## adsorbed CH2NCH2 on Al-terminated Ni2Al3(10-11)
rev-vdW-DF2 results
q_ads (Bader): -1.60 e
work-function difference between the surface with and without the adsorbate, one adsorbate per 1.21 nm²: 0.00 eV
highest unscaled harmonic adsorbate frequency ω_max: 2994 cm⁻¹

## CH2CHCH on the Al/Rh-terminated (110) surface of RhAl at an initial Al(CH3) coverage of 5.9 nm⁻², surface cell area 1.01 nm²
rev-vdW-DF2 results
remark: the layer rearranges into a higher form than its reference, and a lower one may exist; an adsorbed state may be short-lived
q_ads (Bader): -0.28 e
work function change upon adsorption, ΔΦ: -0.14 eV
highest unscaled harmonic adsorbate frequency ω_max: 3122 cm⁻¹

## Al(C2H5)3 on the CH3-modified Al3Ta(110) slab (aluminum termination, initial CH3 surface density 7.2 per nm²), surface cell area 1.4 nm²
rev-vdW-DF2 results
remark: it may split as it lands; the layer has a lower arrangement that the search missed
q_ads (Bader): -0.02 e
work function change upon adsorption, ΔΦ: 0.09 eV
highest unscaled harmonic adsorbate frequency ω_max: 2985 cm⁻¹

## SiH3(NMe2) adsorbed on α-cristobalite SiO2(101) with 4.9 Cl per nm², coverage 0.61 per nm², intact
r2SCAN+rVV10 results
adsorbate net charge from Bader analysis: 0.01 e
adsorption-induced vacuum level shift: -0.11 eV